Computed values

At the r2SCAN meta-GGA level, B19 WIr(011) surface [Pmma] shows a surface energy γ of 3.1 J m-2.

At the r2SCAN meta-GGA level, hexagonal Pd2Ge(10-11) surface [P-62m] shows a surface energy γ of 1.4 J m-2.